Calculations on an O vacancy with added F near the interface of amorphous SiO2 on β-Ga2O3(-201) (1.0 Å into the β-Ga2O3 from interface 1) with r²SCAN (remark: one site in one model; not checked against measurements) yield a binding energy (positive if bound) relative to interstitial F 6.3 Å into the β-Ga2O3 (Fermi level at the VBM of β-Ga2O3) of 4.19 eV, a binding energy (positive if bound) relative to interstitial F 6.3 Å into the β-Ga2O3 (Fermi level at mid-gap of β-Ga2O3) of 4.19 eV and a binding energy (positive if bound) relative to interstitial F 6.3 Å into the β-Ga2O3 (Fermi level at the CBM of β-Ga2O3) of 1.24 eV.